{"compound": "PbGeO4", "space_group": "Cmmm", "system": "(010) slab, thickness t = 6.9 Å", "method": "DFT (PBE)", "ionization energy [eV]": 7.6}
{"compound": "fluorite-type CoSi2", "space_group": "Fm-3m", "system": "(111) slab, thickness t = 12.3 Å", "method": "DFT (PBE)", "remark": "doubtful: it includes the strain energy of another functional's geometry", "surface energy [J/m2]": 1.5}
{"compound": "hcp Ni", "space_group": "P63/mmc", "system": "(0001) surface, 8.2 Å film", "method": "DFT (PBE)", "mean distance to the nearest neighbour [Å]": 2.472, "distance between the film's outermost nuclei [Å]": 6.073, "shortest distance between two atoms [Å]": 2.472}
{"compound": "ordered W0.5Mo0.5Si2", "space_group": "C2/m", "system": "(100) slab, thickness t = 11.8 Å", "method": "DFT (PBEsol)", "density of states within about 0.2 eV of the Fermi level [states/eV per atom]": 0.446}